[r2SCAN+rVV10] ordered In0.5Ga0.5O in No. 38: volume = 14.5 Å³/atom
[r²SCAN] VRh(111) surface in No. 221 (remark: perhaps lowered by a distortion): specific surface energy = 2.30 J/m2